Calculated properties

When a Sn<sub>Bi</sub> center in PtPb<sub>3</sub>Bi in P4<sub>2</sub>/mnm (substituted fraction x = 1/8) is calculated with HSE06 hybrid DFT, the density of states within about 0.4 eV of the Fermi level is 0.362 states/eV per atom.

We ran HSE06 hybrid DFT on the (010) surface of Ba2Se3 in Cmc21 (17.6 Å film) and found that its calculated band gap is 2.35 eV.

We ran HSEsol on CaNi4Sn2 in I4/mcm and found that its calculated band gap is 0.00 eV.

When an Au<sub>Si</sub> center in wurtzite-stannite Cu<sub>2</sub>CdSiS<sub>4</sub> (substituted fraction x = 1/4) is calculated with r²SCAN+rVV10, the substitution energy is 3.70 eV.

When FeIr2Ni in I-4m2 is calculated with DFT (PBEsol), the longitudinal speed of sound in a polycrystal is 5.268 km/s, the transverse speed of sound in a polycrystal is 2.898 km/s and the elastic Debye temperature is 415.2 K.

When Zr4CuAu3AlGa3 in R3m is calculated with MACE-MPA-0 (machine-learned potential), the shear modulus (Hill average) is 37.16 GPa, the Young's modulus (Hill average) is 99.71 GPa, the highest zone-centre vibration of the computed cell is 253.1 cm⁻¹, the energy of mixing from Zr4Au4AlGa3 and Zr4Cu4AlGa3 in the P-43m structure is 3.931 meV/atom, the Poisson's ratio (Hill average) is 0.342 and the longitudinal speed of sound in a polycrystal is 4.254 km/s.

We ran HISS on a HgZnTe<sub>2</sub>(100) slab in Pna2<sub>1</sub> (film 7.7 angstroms in thickness) and found that its calculated band gap is 2.12 eV.

When a Cr<sub>2</sub>MnZnF<sub>8</sub>(100) slab in C2/m (film 3.4 angstroms in thickness) is calculated with r²SCAN+rVV10 (remark: not the ground state; doubtful: it includes the strain energy of another functional's geometry), the surface energy is 0.77 J/m².